First-principles data

formula	space group	case	functional	remark	classical barrier for electron capture at charge state +1 (configuration-coordinate diagram) [eV]
HfZrO4	Pc	Mg on Hf's site, net spin 1 μB at charge +1 and 0 μB at charge 0, in a metastable form at charge 0	DD-r2SCAN	the same atoms are lower as another defect; such barriers missed their lab check, and real ones can be far lower	2.24